Ta₂Hf₂MoZr₃C₄N₄ [C2/m] by DFT-PBEsol (remark: doubtful: the cell and its end members may not have kept one structure) → energy of mixing ΔE_mix (reference states: Zr₂HfTaC₂N₂ and Mo₂HfTaC₂N₂, both in space group C2/m) -23.71 meV per atom